Simulation summary

trigonal BaAlP2O8 (P-3m1) by HSE06 → lowest zone-center optical phonon frequency (negative if imaginary) 76.37 1/cm
rhombohedral RbGeH3 (R3m), on the lattice of CsGeH3 by r²SCAN → lowest zone-center optical phonon frequency (negative if imaginary) 30.71 1/cm
Ba2CuAuO4 (P4/mmm), -3% biaxial strain in the (100) plane, other dimensions held by SevenNet-0 (machine-learned potential) → lowest zone-center optical phonon frequency (negative if imaginary) 56.25 1/cm
rhombohedral ThCdNAs (R-3m) by PBEsol → lowest zone-center optical phonon frequency (negative if imaginary) 62.17 1/cm
Cd7S4TeSe2 (Cm) by PBEsol → lowest zone-center optical phonon frequency (negative if imaginary) 25.83 1/cm
Y2ZnSi (Amm2) by HSE06 → lowest zone-center optical phonon frequency (negative if imaginary) 126.2 1/cm
rhombohedral Cd2Hg3STe4 (R3m) by r²SCAN → lowest zone-center optical phonon frequency (negative if imaginary) 16.39 1/cm
trigonal GaAl3P3As (P3m1) by PBEsol → lowest zone-center optical phonon frequency (negative if imaginary) 63.73 1/cm, orientationally averaged electronic relative permittivity εr,∞ 9.201, directionally averaged long-wavelength refractive index 3.033
cubic Ba2RuTlO6 (Fm-3m) by optB88-vdW (remark: not the ground state) → lowest zone-center optical phonon frequency (negative if imaginary) -141.2 1/cm
CaSc2Rh3 (P4/mmm) by r²SCAN → lowest zone-center optical phonon frequency (negative if imaginary) 80.60 1/cm
tetragonal Rh2ZnGa (P4/mmm) by HSE12s → lowest zone-center optical phonon frequency (negative if imaginary) 134.5 1/cm
Nb4N5 (I4/m), -1.6% biaxial strain in the (001) plane by PBEsol → lowest zone-center optical phonon frequency (negative if imaginary) 160.2 1/cm
Al2TeS4 (C2/m) by PET-MAD-S 1.6+D3(BJ) (machine-learned potential) → lowest zone-center optical phonon frequency (negative if imaginary) 52.18 1/cm
LaAlSb2S6 (R3m) by rVV10 → lowest zone-center optical phonon frequency (negative if imaginary) -62.79 1/cm
ScIn2Al (P4/mmm) by HSE06 → lowest zone-center optical phonon frequency (negative if imaginary) 90.40 1/cm
RuGe2 (C2/m), at 20 GPa by r²SCAN → lowest zone-center optical phonon frequency (negative if imaginary) 145.4 1/cm